Calculated properties

formula & symmetry & method & mean energy of the filled barium p states [eV] \\
\hline
BaCa2F6 & I4/mmm & r2SCAN meta-GGA & -8.21 \\